Simulation summary

Ba3MgZn2Cu6 (C2/m) was studied in LDA, where its energy of mixing from BaMgCu2 and BaZnCu2 in the R-3m structure equals 6.773 meV/atom.